Simulation summary

- monoclinic ZrO2 (P21/c), N on O's site next to Sr on Zr's site, charge -1, on the O site with 3 Zr at 2.05 to 2.16 Å, atom: Zr with 6 O at 1.97 to 2.42 Å and 1 N at 2.13 Å, 2.1 Å from the defect: DFT-r2SCAN Bader charge of Zr (ground state) 2.56 e, change in the Bader charge of Zr (from the perfect crystal) -0.10 e